Calculated properties

HfSb₄Y₄Zr₃ (C2/m) / HSE06 / enthalpy of formation: -0.94 eV atom⁻¹
CdCu₂SSeSnTe₂ (Cm) / r2SCAN / enthalpy of formation: -0.36 eV atom⁻¹
In₄SSe₃Te₂ (R3m) / LDA (remark: doubtful: it includes the strain energy of another functional's geometry) / enthalpy of formation: -0.44 eV atom⁻¹
AsBaMoO₆ (P312) / rMS-RPBEl / enthalpy of formation: -1.86 eV atom⁻¹
Mg₆S₅Te (P31m) / TPSS (remark: doubtful: it includes the strain energy of another functional's geometry) / enthalpy of formation: -1.40 eV atom⁻¹
InO₆SbTe (P312) / MACE-MPA-0 (machine-learned potential) / enthalpy of formation: -1.29 eV atom⁻¹
In₂Te (P-3m1) / r2SCAN / enthalpy of formation: -0.28 eV atom⁻¹; vs experimental value: In2Te (orthorhombic, Pnnm): formation enthalpy = -79.9 kJ/mol (298 K)
Ruddlesden-Popper Sr3Fe2O6 (I4/mmm) / r²SCAN+rVV10 (remark: not the ground state) / enthalpy of formation: -2.53 eV atom⁻¹; vs experimental value: formation enthalpy = -684.6 kcal/mol (298 K)
SrCu2In5 (C2/m) / mBEEF (remark: doubtful: it includes the strain energy of another functional's geometry) / enthalpy of formation: -0.28 eV atom⁻¹
BiCd₃I₃ (Pm) / PBEsol / enthalpy of formation: -0.42 eV atom⁻¹
Mg₅P₄Sr (P-3m1) / rMS-RPBEl / enthalpy of formation: -0.84 eV atom⁻¹
CaGa₂Se₄ (P-42m) / r²SCAN+D3(BJ) / enthalpy of formation: -1.04 eV atom⁻¹
RbMg4P3 (P4/mmm) / PBEsol / enthalpy of formation: -0.64 eV atom⁻¹
YNbS4 (P2/c) / vdW-DF2 (remark: doubtful: it includes the strain energy of another functional's geometry) / enthalpy of formation: -1.57 eV atom⁻¹
BiGe₂SbTe₅ (R3m) / LDA / enthalpy of formation: -0.10 eV atom⁻¹
In₂P₂S₂SeTe₅ (P1) / LDA (remark: doubtful: it includes the strain energy of another functional's geometry) / enthalpy of formation: -0.07 eV atom⁻¹
BiMnO₆Sb (P312) / PBEsol (remark: doubtful) / enthalpy of formation: -1.18 eV atom⁻¹
Cu₂Se₄ZnZr (I-42m) / vdW-DF3-opt1 (remark: doubtful: it includes the strain energy of another functional's geometry) / enthalpy of formation: -0.59 eV atom⁻¹
BGa₃P₄ (R3m) / AM05 (remark: doubtful: it includes the strain energy of another functional's geometry) / enthalpy of formation: -0.23 eV atom⁻¹
TaRhNi4 (F-43m) / PBEsol / enthalpy of formation: -0.32 eV atom⁻¹
Au₃BaPt₂ (Cmmm) / WC / enthalpy of formation: -0.48 eV atom⁻¹
SSe₂Sn₄Te (P2/m) / SevenNet-0 (machine-learned potential) / enthalpy of formation: -0.38 eV atom⁻¹
ordered BaTe₀.₇₅S₀.₂₅ (Pm-3m) / PBEsol / enthalpy of formation: -1.82 eV atom⁻¹
BiGaInP (P3m1) / r²SCAN+D3(BJ) / enthalpy of formation: -0.17 eV atom⁻¹